Simulation summary

RPBE//r²SCAN+rVV10 gives the reaction AlMe2* → AlMe* + Me* (further dissociation; following AlMe3 → AlMe2* + Me*; the grafted Al is bonded to two O of the surface) on bare monoclinic-phase HfO2(-111) (1.31 nm² supercell) (remark: not checked against measurements) an energy of reaction of 1.03 eV and a reaction energy (to the product, at the best site found) of 0.93 eV.

HSE06 on r²SCAN+rVV10 geometries gives yttrium-doped HfO2, antipolar orthorhombic phase (Pbca), 6.25% of cation sites doped, 1.56% of oxygen sites vacant as compensation (in-plane cell vectors of the polar phase's (111) plane scaled by -2% biaxial strain, own orientation of lowest energy, one special quasi-random Hf30Y2O63 cell) (remark: not checked against measurements) an energy of the highest filled state with respect to the polar Pca2_1 film's, with the anions as the alignment reference of -0.16 eV and an E_CBM − E_CBM(polar Pca21 film), aligned at the anions of 0.45 eV.

DD-PBE0 on HSE06 geometries gives a Li substitutional on Ga neighboring a Hf substitutional on Ga in monoclinic Ga2O3 (charge +1, spin 1, on the Ga site with 4 O at a mean 1.84 Å and the Ga site with 6 O at a mean 2.00 Å, about C1 symmetry, nucleus: Li with 4 O at 1.82 to 1.94 Å, part of the defect, 1.94 Å from the atom with the most spin) a contact hyperfine coupling to the lithium-7 nucleus of -3.17 MHz, an anisotropic ⁷Li hyperfine constant b (A∥ = a + 2b) of -1.62 MHz, an e²qQ/h for ⁷Li of 0.17 MHz and a spin density integrated over the atom's Voronoi cell of -0.004 electrons.

HSE06//r²SCAN+rVV10 predicts that the reaction H2O(g) → O(surface) + H2(g) on Si0.5Ge0.5(100)-(2×1), with one H on each dimer atom, after adsorbing 6.5 O per nm² (1.23 nm² cell) (remark: r2SCAN+rVV10 missed its lab check on metals; a rebuilt layer, which a real surface needn't reach; one random arrangement of the alloy) has a mean energy change of the reaction on going from zero to this coverage of -1.14 eV.

LDA gives 2D NbOFCl of NbOI2 type with alternating Cl–F bridge order and metal pairing across Cl (initialized with a polar distortion and relaxed) (remark: not checked against measurements; it has no polar well; another form is lower than the polar one) an E_VBM − E_vac (top side) of -5.803 eV and a conduction band edge with respect to the vacuum level above the slab of -5.372 eV.

r2SCAN gives an O atom (bonded to 1 In and 3 Zn; 3.41 Å from the defect) at interstitial H (charge -1; as a hydroxyl; nearest metals Zn at 2.5 Å, Zn at 2.6 Å, Zn at 2.7 Å, Zn at 2.7 Å and Zn at 2.8 Å) in amorphous In-Zn oxide (In:Zn = 1:3) (remark: not checked against measurements; a learned potential made the glass; it may ionize in a larger cell; metals trap two of the electrons, and in HSE06 such forms are almost never as stable as charge +1; includes a lasting rearrangement of the glass; without the cell's charged background, about 0.2 eV higher per unit of positive charge; with the core hole its sign may differ) an initial-state chemical shift of the O 1s binding energy from its mean in the defect-free film of 0.17 eV and a ΔE_B(O 1s, initial state) with respect to the same site in the defect-free cell of 0.10 eV.

harmonic transition-state theory on rev-vdW-DF2 predicts that the reaction Al(CH3CH(CH2)CH3)F2* → Al(CH3CH(CH2)CH3)F* + F* on Al-terminated D023-ZrAl3(110) (remark: this method missed its lab check on barriers) has a log₁₀ of the forward rate constant k_f (s⁻¹) at 200 °C of 8.1, a log₁₀ of the forward rate constant k_f (s⁻¹) at 300 °C of 9.0, a log₁₀ of the forward rate constant k_f (s⁻¹) at 400 °C of 9.6, a lg(k_rev/s⁻¹) at 300 °C, site-normalised, unit coverages of 10.9 and a log10 of the reactive sticking coefficient at 300 °C of 0.0.

r2SCAN predicts that Au migration by the interstitial mechanism in zinc-blende InP (F-43m) (path: the lowest for long-range travel, charge +1) (remark: a rival form or path lies close; this method missed its lab check) has a pressure derivative of the migration barrier, dE_m/dP of -1.9 Å^3, a strain derivative of the migration barrier for biaxial strain in the (001) plane (tensile positive), minimum over orientations of -1 meV/%, a biaxial strain sensitivity of the activation energy for migration, (001) plane, tension positive, signed maximum over orientations of 12 meV/%, a minimum strain derivative of the migration barrier over orientations, uniaxial stress along [110] (tensile strain positive) of -21 meV/% and a maximum strain derivative of the migration barrier over orientations, uniaxial stress along [110] (tensile strain positive) of 20 meV/%.